compound; symmetry; case; method; remark; volume per atom [Å^3/atom]
Y2CoSn3; Cm; -; PET-OMat-S (machine-learned potential); -; 23.5
NaRbK2OI2; I4mm; -; N12; -; 34.4
Ag2AuCu2; Cm; -; GGA-PBEsol; -; 14.7
MgHfPtZn; F-43m; 15 GPa; r²SCAN; -; 15.4
1T-silicon ditelluride; -; -; r2SCAN+rVV10; -; 27.9
Zr2VTiSi4; Pm; -; GGA-PBEsol; -; 15.6
NaTlS2; P-6m2; -; PET-OMat-S (machine-learned potential); -; 27.9
Zn3Al; C2/m; -1% equibiaxial strain in (010); HSE06; doubtful: the k-mesh, or the interpolation on it, may be too coarse; 15.6
HfPtZn; Cmcm; -; r2SCAN+D3(BJ)+SOC; -; 16.7
ScAsO3; R3m; -; SevenNet-0+D3(BJ) (machine-learned potential); -; 14.5
SrCu2; Fd-3m; -; optB86b-vdW; -; 19.3
ordered GaP0.25As0.5Sb0.25; I-4; -2% strain applied along the [110] axis; GFN1-xTB (tight binding); -; 24.5